Computed values

Compound; Space group; Case; Method; Remark; Result
Mo(110) (clean surface); -; C atom (bonded to H and 2 C, and to Mo of the surface) of intact adsorbed acetylacetone (enol), adsorbed at an areal density of 0.89/nm²; RPBE ΔSCF on r²SCAN+rVV10 geometries; not checked against measurements; core-level C 1s binding-energy shift (relative to C bonded to H and 2 C in gaseous Hacac, after adding the adsorbate-free surface's work function) -1.44 eV
slab model of the monoclinic ZrO2 (010) surface (P21/c, free-standing, 6 cation layers); -; H2O uptake: 3 per 27 Å² per face; one-shot HSE06 on r²SCAN+rVV10 orbitals and geometries; the same calculation in r2SCAN+rVV10 missed its lab check; "surface energy per unit area (mean of both faces, relative to the crystal and free H2O at 0 K) -0.38 J m-2; adsorption energy per H2O relative to the bare film (negative if favorable) -0.933 eV"
gas-phase dissociative ionization e⁻ + Ir(CO)(CNMe) → Ir(CO)⁺ + CNMe + 2 e⁻; -; CNMe: methyl isocyanide; r²SCAN-D4//ωB97X-D3(BJ); not checked against measurements; thermochemical reaction threshold ΔE(0 K) 11.24 eV
amorphous Si3N4, surface groups: 4.3 NH2/nm² + 4.3 NH/nm²; -; "reaction [C5HF6O2]* + Hf(NMe2)4 → NMe2* + [C5HF6O2]Hf(NMe2)3 (Hf(NMe2)4 = tetrakis(dimethylamido)hafnium) at a full inhibitor layer of hexafluoroacetylacetone (enol) (bound by Hhfac + NH2* → C5HO2F6* + NH3; 1.7 per nm²), less one molecule per cell,, simulation cell cross-section 1.16 nm²"; optB88-vdW//r²SCAN+rVV10; "not checked against measurements; from a constrained structure, not a true saddle; its edge-sharing tetrahedra may be unusually reactive; one patch of a glass that a learned potential made; the slab has a lower form"; "E_TS relative to the separated reactants 1.25 eV; activation energy from the adsorbed state 2.58 eV"
ordinary carbon-carbon bond near the boundary between SiO2 and the polar faces of the 4H polytype of SiC (model 4); -; 1.1 Å into the 4H-SiC from interface 1, the Si face, (0001), of 4H-SiC against SiO2, at a site bonded to 1 C + 3 Si; HSE06; "one site in one model; this method missed its lab check"; isotropic C-13 hyperfine coupling of the atom with the largest spin density, charge state -1 126.2 MHz
reaction Al(C2H5)3* + Ti(N(CH3)2)2Cl2* → Al(C2H5)3Cl* + Ti(N(CH3)2)2Cl* on Al-terminated Al3Ti(110); -; -; rev-vdW-DF2; "the program warned about an electronic state; close to its periodic image, so may depend on the cell's size; a lower path, on which other bonds change too, may exist; a reactant or product has no intact minimum"; "length of the breaking Ti-Cl bond in the transition state 3.73 Å; d_TS(Al-Cl), forming bond 2.52 Å; rigid-slab imaginary frequency at the first-order saddle point, given as a positive number 45 cm^-1; Bader charge on the adsorbate in the transition state (net) -1.68 e"
gas-phase reaction InMe2(NSi2H6) → InMe2 + NSi2H6; -; NSi2H6: disilylamido; a collision-limit estimate on r²SCAN-D4//PBE0-D3(BJ); not checked against measurements; "log10 of the upper-bound first-order rate constant (s⁻¹) in the high-pressure limit at 200 °C -16.9; log10 of the upper-bound first-order rate constant (s⁻¹) in the high-pressure limit at 300 °C -10.5; log10 of the upper-bound first-order rate constant (s⁻¹) in the high-pressure limit at 400 °C -6.0"
amorphous-phase In2O3; -; "In atom (bonded to 4 O; to 5 O without the defect; 3.34 Å from the defect) at an O vacancy (charge +2; the missing O was bonded to 3 In; nearest metals In at 2.1 Å, In at 2.5 Å, In at 3.3 Å, In at 3.4 Å and In at 3.5 Å)"; LAK on r²SCAN geometries; "such values missed their lab check, which had only other elements; a learned potential made the glass; includes a lasting rearrangement of the glass"; ¹¹⁵In C_Q 198 MHz
wurtzite AlN; No. 186; As_N, charge +3, spin 1/2, about C1 symmetry, nucleus: Al with 4 N at 1.86 to 1.91 Å, 4.97 Å from the atom with the most spin; HSE06; the sign means little, as η is near 1; "²⁷Al C_Q -3.82 MHz; EFG asymmetry (V_xx − V_yy)/V_zz 0.91"
Ni2Si; Pnma; off-center O on Si's site; PBEsol + defect scattering theory; not checked against measurements; Δρ_0,avg/c in the dilute limit 30.0 μΩ cm per at.%
initially clean amorphous InGaZnO4 after adsorption of 12.0 HBr/nm²; -; 1.16 nm^2 surface supercell; r²SCAN+rVV10; "a rebuilt layer, which a real surface needn't reach; one patch of a glass that a learned potential made"; N_broken (back bonds, per cell) 18
gaseous Ir(O2CH)2; -; name: bis(formato)iridium; ωB97M-V//ωB97X-D3(BJ); a ground state's spin is unsure; energy of the relaxed anion relative to the anion at the neutral geometry -0.12 eV
polar Pca2₁ HfO2 containing Ca on 3.12% of cation sites together with compensating O-site vacancies on 1.56% of O sites; -; (001) film, +2% biaxial strain, Hf31CaO63 SQS cell, homogeneous polarization switching with polar and spacer layers interchanged; r²SCAN+rVV10; -; "mean distance moved by the anions relative to the cations 0.504 Å; average dynamical charge per anion along the switching path -1.87 e"
amorphous In-Ga-Zn oxide (In:Ga:Zn = 4:2:3); -; "In atom (bonded to 5 O; 3.65 Å from the defect) at an O vacancy (charge 0; the missing O was bonded to 2 In, 1 Ga and 1 Zn; nearest metals In at 1.7 Å, Zn at 1.9 Å, In at 2.5 Å, Ga at 2.6 Å and Zn at 3.5 Å)"; r²SCAN; "such values missed their lab check, which had only other elements; a learned potential made the glass; it may ionize in a larger cell"; "¹¹⁵In C_Q -211 MHz; electric-field-gradient (EFG) asymmetry η 0.63"
amorphous SiO2 surface bearing 4.1 OH groups per nm²; -; "reaction [C4H7O2]* + HfCp(NMe2)3 → NMe2* + [C4H7O2]Hf(C5H5)(NMe2)2 (HfCp(NMe2)3 = (cyclopentadienyl)tris(dimethylamido)hafnium) at a full inhibitor layer of butanoic acid (bound by nPrCOOH + OH* → C4H7O2* + H2O; 3.4 per nm²), surface cell area 1.45 nm², p = 10 Pa"; transition-state theory on HSE06-D3(BJ)//r²SCAN+rVV10; "not checked against measurements; from a constrained structure, not a true saddle; one patch of a glass that a learned potential made; the slab has a lower form; with estimated vibrations"; "log10 of the site-normalised net rate (s⁻¹) at 150 °C, parallel reactions not considered -24.8; log10 of the site-normalised net rate (s⁻¹) at 250 °C, parallel reactions not considered -21.0; log10 of the site-normalised net rate (s⁻¹) at 350 °C, parallel reactions not considered -18.4"
cyclo[CH2CH2CHCHCH](ads) on RhSi(011) (Si-terminated, MnP prototype, b < a < c); -; -; rev-vdW-DF2; -; "sum of net atomic Bader charges over the adsorbate -1.25 e; adsorbate-induced work function change, one adsorbate per 1.58 nm² -0.29 eV; highest harmonic wavenumber of the adsorbate 2996 cm^-1"